Compound & Symmetry & System & Method & Computed E$_g$^dir [eV] \\
\hline
Bi3 S3 Sb1 Te3 & Pm & ε_[010] = -0.8%, uniaxial & HSE06+D3(BJ) & 0.849 \\
Al3 In2 N5 & I$\bar{4}$m2 & - & TM & 1.458 \\
K2 S1 Se1 & P6$_3$mc & +4.5% (0001) biaxial strain, out-of-plane dimension fixed & HSE06 & 2.182 \\
ZnSiN2 & I-42d & - & evGW0@PBEsol & 4.879 \\